Calculated properties

[r2SCAN meta-GGA] MoNaKO4 (space group No. 11): E_form = -2.20 eV per atom
[r2SCAN meta-GGA] AlGa5 (space group No. 140): E_form = 0.11 eV per atom
[HSE06 hybrid DFT] ordered FeI2.5Br0.5 (space group No. 1): size of the largest magnetic moment inside any iron atomic sphere = 3.82 Bohr magnetons, size of the largest magnetic moment inside any iodine atomic sphere = 0.16 Bohr magnetons, size of the largest magnetic moment inside any bromine atomic sphere = 0.16 Bohr magnetons
[r2SCAN meta-GGA] KAs4O6N3 (space group No. 191): shortest N–N bond length = 1.18 Å, nearest-neighbour As–O distance = 1.80 Å, nearest-neighbour K–O distance = 3.08 Å